DFT results

## vacant O site near the boundary between Al2SiO5 and GaN(0001), GaN(0001) Ga-face/amorphous Al2SiO5, interface 1, 5.0 Å into the Al2SiO5, site with 2 Al + 1 Si nearest neighbours
HISS results
remark: one site in one model; not converged with the cell's size; a lower structure may be missing; the same calculation in HSE06 missed its lab check
transition level above valence band of GaN (+2/0): 3.18 eV